Within DFT-HSE06, Mg on Ge's site in diamond-cubic Ge [Fd-3m] (in its lowest form at each charge) is found to have a shift of the defect formation energy on -1.5% hydrostatic volume change, q = -1, Fermi level pinned at the valence band maximum of 77 meV, a shift of the defect formation energy on +1.5% hydrostatic volume change, q = -1, Fermi level pinned at the valence band maximum of -78 meV, a formation energy relative to the unstrained crystal at -2% biaxial strain in the (001) plane, most stable orientation, defect charge -1, Fermi energy at the valence band edge of -36 meV, a formation energy relative to the unstrained crystal at +2% biaxial strain in the (001) plane, most stable orientation, defect charge -1, Fermi energy at the valence band edge of -368 meV, a strain-induced shift in formation energy for the lowest-energy defect orientation, uniaxial stress along [110], -1% strain, q = -1, EF = E_VBM of -73 meV and a strain-induced shift in formation energy for the lowest-energy defect orientation, uniaxial stress along [110], +1% strain, q = -1, EF = E_VBM of -100 meV. antiperovskite La3InN [Pm-3m] (r2SCAN structure) was studied in r²SCAN + Boltzmann transport with a constant mean free path (remark: not checked against measurements; without dispersion, so weakly bound layers or chains may lie too far apart), where its transverse Lorentz-force magnetoresistance Δρ/ρ (mean over three axes, B × MFP = 100 T nm) equals 1.3 %, its transverse Lorentz-force magnetoresistance Δρ/ρ (mean over three axes, B × MFP = 1000 T nm) equals 23 %, its longitudinal orbital MR (three-axis average, field × mean free path = 100 T nm) equals 0.40 % and its longitudinal orbital MR (three-axis average, field × mean free path = 1000 T nm) equals 3.6 %.